[OFR2] Ir₄Al₂InSn₃ (Pm) (remark: doubtful: it includes the strain energy of another functional's geometry): energy of mixing from Ir4In3Sn3 and Ir4Al3Sn3 in the P2/m structure = -2.405 meV/atom